Calculated properties

Q: What does HSE06 give for substitutional Cl on the O site in tungsten oxide (WO3) (P2_1/c) (Wyckoff position 4e, coordinated by 2 W at 1.97 Å on average)?
A: The d_NN(Cl–W) at q = +1 is 2.36 Å and the Δr(Cl) from the lattice site, q = +1 is 0.63 Å.